Simulation summary

According to rev-vdW-DF2//r2SCAN+rVV10, the reaction O-H* + Si(nPr)(OMe)3 → O-Si(OMe)3* + C3H8 (first ligand exchange) on amorphous SiO2 with 4.1 OH per nm² (1.45 nm² cell) (remark: r2SCAN+rVV10 missed its lab check on barriers; one patch of a glass that a learned potential made) has an activation barrier relative to the adsorbed state of 2.16 eV, a transition-state energy relative to the separated reactants of 0.81 eV, an activation energy of the reverse reaction starting from the adsorbed products of 3.13 eV and an overall barrier height, largest energy difference between any state and a later, higher one, counting desorption of 2.16 eV.
At the RPBE//r2SCAN+rVV10 level, the etch step (*Si)2SiF2 + HCl(g) → (*Si)SiClF2 + *SiH (HCl breaking the Si-Si back bond; once the site has reacted with 1 F2) on Si(100)-(2×1), with one F on each dimer atom (1.18 nm² cell) (remark: r2SCAN+rVV10 missed its lab check on barriers) shows an activation barrier relative to the adsorbed reactants of 1.72 eV, a transition-state energy relative to the separated reactants of 1.93 eV, a reverse activation energy of 2.12 eV and an overall activation barrier ΔE‡ (largest uphill difference between any state and a subsequent one) of 1.93 eV.